DFT results

r²SCAN+rVV10 predicts that the etch step (*Si)SiBr3 + HF(g) + H2O(g) → *SiH + H2O(g) + SiBr3F(g) (HF breaking the last Si-Si back bond, with H2O as the proton's relay) on Si(111) covered by 1 ML H (one per top Si atom) (1.15 nm² surface cell) (remark: the saddle covers only a later part of the step) has a lower bound on the transition state's imaginary frequency of 124 cm-1.
r²SCAN+rVV10 predicts that the etch step (*Ge)2(*GeH)GeF + HF(g) + H2O(g) → (*Ge)2GeF2 + *GeH2 + H2O(g) (HF breaking the Ge-Ge dimer bond, with H2O as the proton's relay) on (2×1)-reconstructed Ge(100) surface with each dimer atom capped by a single H (1.28 nm² surface cell) (remark: so low a frequency is only rough) has a lower bound on the transition state's imaginary frequency of 111 cm-1.
r²SCAN+rVV10 gives the reaction RuO4 → RuO3* + O* (with further changes of bonds, opening one of the surface's Si-N bonds) on a-Si3N4 with 4.3 F/nm² and 4.3 NH/nm² (1.16 nm² supercell) (remark: an unconfirmed saddle; one patch of a glass that a learned potential made; the slab has a lower form) a lower bound on the transition state's imaginary frequency of 37 cm-1.
r²SCAN+rVV10 gives the etch step (*O)2SiF2 + NH3(g) → (*O)SiF2(NH2) + *OH (NH3 breaking the Si-O back bond) on hydroxylated α-quartz SiO2(0001) (9.7 geminal silanols/nm²) (1.44 nm² surface cell) (remark: so low a frequency is only rough) a lower bound on the transition state's imaginary frequency of 82 cm-1.